Computed values

crystal & system & method & remark & result \\
\hline
the reaction SiH4* → SiH3* + H* on Si-terminated TaSi2(10-12) precovered with 6.5 I per nm² & 1.53 nm² cell & optB88-vdW//rev-vdW-DF2 & the same calculation in rev-vdW-DF2 missed its lab check on clean surfaces' barriers; the barrier may be far too high, as the path may not begin at the reactant's lowest pose; the surface itself rearranges; the layer rearranges into a higher form than its reference, and a lower one may exist; the search may have missed a lower arrangement of the layer; getting through the layer probably has a higher barrier; it binds differently on the clean surface & ΔE$_{TS}$ relative to the clean surface (gas-phase reference for both) 1.62 eV \\
the aqueous cleavage of the Si-O bond of SiF3-OSiH3 (a cluster model of SiO2) by F⁻ & 6 further explicit waters, etchant at 1 mol/L, associative path & ωB97M-V/SMD//B3LYP-D4 & this method missed its lab check & gas-phase electronic term ΔE‡_gas of the Gibbs energy of activation at 25 °C -17.5 kJ/mol; implicit solvation contribution to the free energy barrier at 25 °C 52.9 kJ/mol; ZPE contribution to ΔG‡ at 25 °C -3.0 kJ/mol; thermal enthalpy correction to ΔG‡ (excluding ZPE) at 25 °C -0.1 kJ/mol; −TΔ‡S (25 °C) -1.5 kJ/mol \\